DFT results

Formula; Space group; System; experimental value; Functional; Result
Au₂AgIn₂; P3m1, no. 156; (0001) biaxial strain, ε = +4.5%; -; r2SCAN+D3(BJ); density of states within about 0.2 eV of the Fermi energy 0.369 states/eV per atom
GaInSb2; P3m1; +2% biaxial strain in the (0001) plane, other dimensions held; unstrained Ga0.5In0.5Sb (alloy, F-43m): band gap 0.34 eV; GGA-PBE; computed E_gap 0.00 eV
Ge₂SiN₄; I4̄2d, no. 122; (100) in-plane biaxial strain of -2.25%, no out-of-plane cell relaxation; -; HSE06@PBE; computed E_gap 4.59 eV
Pb₂Ge₂SeTe₃; Pmmm, no. 47; -; -; r²SCAN; volume 29.8 Å3/atom